Within HSE06 at r²SCAN's lattice, a H–F defect pair (H$_\text{i}$–F$_\text{i}$) in zinc-blende SiGe (ordered alloy phase, net charge 0, trigonal (C3v) defect symmetry) is found to have a H–Ge bond length at the defect (64-site supercell, single k-point) of 1.570 angstrom and a F–Si bond length at the defect (64-site supercell, single k-point) of 1.699 angstrom.